First-principles data

Q: What does r²SCAN on HSE06 geometries give for a pair made of a vacancy on the In sublattice and a P antisite on the In site in zinc-blende InP (q = 0, S = 1/2, approximate Cs symmetry) (remark: a lower, rearranged state exists)?
A: The total spin-up minus spin-down population of the In atoms is 0.04 electrons and the total spin-up minus spin-down population of the P atoms is 0.96 electrons.